DFT results

- HCOOH* dissociation into HCO* and OH* on Ru(0001) with 5.9 preadsorbed CO per nm², simulation cell of 1.02 nm² in the surface plane: optB88-vdW//rev-vdW-DF2 (remark: the same calculation in rev-vdW-DF2 missed its lab check on clean surfaces' barriers; an adsorbed state may be short-lived) Ea of the reverse step, with the products adsorbed apart as the reference 0.78 eV